Computed values

Task: estimate the DFT-HSE06 result for an O vacancy plus H close to the interface between monoclinic-phase HfO2(001) and amorphous SiO2 (defect depth 1.5 Å from interface 1, host m-HfO2) (remark: one site in one model; a metastable level; this method missed its lab check).
Answer: defect level (+1/0) measured from the valence band edge of monoclinic HfO2 4.78 eV